Computed values

| compound | symmetry | system | theory | remark | result |
|---|---|---|---|---|---|
| magnesium oxide (MgO) | - | Na-H pair (Na_Mg–Hᵢ), charge -1, spin 1/2, about C3v symmetry, nucleus: O with 1 H at 2.00 Å and 6 Mg at 2.05 to 2.19 Å, 2.0 Å from the atom with the most spin | DD-PBE0 on HSE06 geometries | this charge is never the stable one | isotropic hyperfine parameter a for ¹⁷O -76.5 MHz; electron–nuclear dipolar coupling constant T for ¹⁷O (A∥ = A_iso + 2T) -16.3 MHz; ¹⁷O nuclear quadrupole coupling e²Qq/h -0.01 MHz; spin density integrated over the atom's Voronoi cell 0.094 electrons |
| corundum (aluminum oxide) | - | Cu incorporated on the Al sublattice (CuAl), spin-polarized, total moment 1 μB at charge state +1 and 2 μB at charge state 0 | r2SCAN + one-dimensional multiphonon theory with HSE06 coupling | from an extrapolated curve; other routes probably dominate; such values missed their lab check badly, and real capture can be far faster | direct non-radiative multiphonon capture cross-section for holes at room temperature, defect initially in charge state 0 2.5e-20 cm² |
| pristine AlN(10-10) | - | ordered monolayer of C6H6O (R-OH → RO* + H*, R = phenyl, H* on a surface anion), 2.59 molecules per square nanometre, with 2 in the computational cell | BEEF-vdW on rev-vdW-DF2 geometries | this kind of calculation missed its lab check; such changes were mostly too negative | Φ_coated − Φ_uncoated (step in E_vac at zero band bending) -0.75 eV |
| amorphous In-Zn mixed oxide with a molar In-to-Zn ratio of 1:1 | - | 90 O atoms, quenched, defect-free, sample ID 5 | r²SCAN | not checked against measurements; a learned potential made the glass | initial-state O 1s BE shift vs. the overall O mean, averaged over the 5 atoms with 2 In and 1 Zn nearest neighbors -0.26 eV; initial-state O 1s BE shift vs. the overall O mean, averaged over the 27 atoms with 2 In and 2 Zn nearest neighbors 0.08 eV; initial-state contribution to the oxygen 1s binding-energy shift, averaged over the 4 atoms bonded to 3 In and referenced to the average of all oxygen atoms -0.10 eV; initial-state O 1s BE shift vs. the overall O mean, averaged over the 20 atoms with 3 In and 1 Zn nearest neighbors 0.06 eV; initial-state contribution to the oxygen 1s binding-energy shift, averaged over the 10 atoms bonded to 4 In and referenced to the average of all oxygen atoms 0.05 eV; initial-state O 1s BE shift vs. the overall O mean, averaged over the 6 atoms with 1 In and 2 Zn nearest neighbors -0.22 eV |
| second intermediate in the aqueous cleavage of the Si-N bond of SiF₃-NHBH₂ (a cluster model of SiBN) by water (helped by H₃PO₄) | - | 3 further explicit waters, etchant at 1 mol/L, associative path; at this point: adduct | B3LYP-D4/C-PCM | - | Si-N bond distance (bond to the leaving group) 1.747 Å; silicon–oxygen distance in the new bond 1.696 Å; angle between the newly bound group and the leaving group at the reaction center 125 degrees |
| β-Mo₂N (001), clean surface | - | etch step XeF2(g) → F (on 1 Mo) + XeF (near the surface, with no covalent bond to it) (XeF2 breaking its Xe-F bond), surface area of 1.44 nm² per cell | RPBE//r2SCAN+rVV10 | not checked against measurements; its electronic state is in doubt; r2SCAN+rVV10's magnetism here may be an artefact; the surface is metastable, as it has a lower form | E(product) − E(separated reactants) -3.08 eV |
| gaseous WF5(OH) | - | name: pentafluoro(hydroxo)tungsten | binary-encounter-Bethe (BEB) theory on G0W0 levels//ωB97X-D3(BJ) | not checked against measurements | Maxwellian EII rate coefficient at kT_e = 2 eV 3.1e-17 m³/s; Maxwellian EII rate coefficient at kT_e = 3 eV 5.3e-16 m³/s; Maxwellian EII rate coefficient at kT_e = 5 eV 6.1e-15 m³/s; Maxwellian EII rate coefficient at kT_e = 10 eV 4.9e-14 m³/s |
| amorphous 5:1:6 indium-gallium-zinc oxide | - | O atom (bonded to 1 In and 3 Zn; 2.89 Å from the defect) at an O vacancy holding one H (charge -1; as H on metal; the missing O was bonded to 1 In and 2 Zn; nearest metals Zn at 1.9 Å, Zn at 2.0 Å, In at 2.4 Å, In at 2.7 Å and Zn at 2.8 Å) | HSE06 on r2SCAN geometries | such values missed their lab check; a learned potential made the glass; metals trap two of the electrons, and in HSE06 such forms are almost never as stable as charge +1 | ¹⁷O C_Q -2.11 MHz |
| Zn interstitial in a-SiOCN with 11% H | - | charge state 0, averaged over cells | r2SCAN+rVV10 on r2SCAN geometries | not checked against measurements; the glass is a bond-switching model; a lower path may be missing; an electronic state is unsure | migration barrier over 10 Å from the lowest-energy site 2.69 eV |
| complex formed between MoF₅ and SiCl₃ prior to the gas-phase abstraction yielding MoF₄ and SiCl₃F | - | triplet state | PBE0-D3(BJ)//ωB97X-D3(BJ) | not checked against measurements | enthalpy change from the free reactants at 298 K -22.0 kJ mol⁻¹ |
| HfSi2 | Cmcm | free-standing 0.47 nm diameter [100] nanowire, 4 atoms per repeat, as HfSi3, 300 K, current along the wire | r²SCAN | not checked against measurements; magnetic here, unlike the bulk, perhaps spuriously | ballistic conductance Gb with EF shifted by -0.2 eV 3.11 G₀; ballistic conductance Gb with EF shifted by -0.1 eV 2.04 G₀; ballistic conductance Gb with EF shifted by +0.1 eV 1.95 G₀; ballistic conductance Gb with EF shifted by +0.2 eV 1.38 G₀ |
| β-gallium(III) oxide | #12 | Ca-vacancy pair (CaGa–VO), O site with 3 Ga neighbours at a mean 1.91 Å and Ga site with 6 O neighbours at a mean 2.00 Å, magnetic moment 1 μ_B at q = +2 and 0 μ_B at q = +1, metastable configuration at q = +2 | DD-r2SCAN | such values missed their lab check | reorganisation energy λ for q = +2, starting at the q = +1 equilibrium geometry 1.22 eV; dimensionless Huang–Rhys coupling constant S for the defect relaxing in charge state +2 from its charge +1 geometry 36; effective mode energy in charge state +2, one-dimensional +2/+1 configuration coordinate 29 meV; reorganisation energy λ for q = +1, starting at the q = +2 equilibrium geometry 1.45 eV; dimensionless Huang–Rhys coupling constant S for the defect relaxing in charge state +1 from its charge +2 geometry 38; effective mode energy in charge state +1, one-dimensional +2/+1 configuration coordinate 33 meV |
| RuCp2 adsorbed on Al/Ru-terminated RuAl(110) | - | - | rev-vdW-DF2 | - | smallest bond length between C of the adsorbate and Ru of the surface 2.41 Å; longest intra-adsorbate Ru-C bond length 2.21 Å; length of the longest C-C bond within the adsorbed species 1.46 Å |
| zinc blende ZnO with Li on 25% of the cation sites and In on 25% of the cation sites | - | stress-free, one quasi-random Zn24Li12In12O48 cell | r2SCAN+rVV10 | - | effective coordination number of Zn 3.9; average bond length of Zn 1.964 Å; effective coordination number of In 3.9; average bond length of In 2.060 Å; effective coordination number of Li 3.8; average bond length of Li 1.961 Å |
| germanium (Ge) | - | Cr substitutional (CrGe), at the measured lattice, charge -1, spin 3/2, about C3v symmetry, nucleus: Ge with 4 Ge at 2.45 to 2.46 Å, 6.17 Å from the atom with the most spin, mean of 6 alike | HSE06 | may be spin-contaminated; sensitive to the k-mesh; the isotropic part lacks core polarization | smallest-magnitude principal value of the ⁷³Ge hyperfine tensor 1.00 MHz; principal HFCC A(⁷³Ge), intermediate in magnitude 1.06 MHz; principal ⁷³Ge HFCC of greatest magnitude 2.13 MHz |
| diffusion of the Si self-interstitial along the (103)[010] symmetric tilt grain boundary in C11b WSi2 | - | - | PBEsol | not checked against measurements | segregation energy referenced to the identical defect in bulk WSi₂ (negative values favor segregation) -1.19 eV |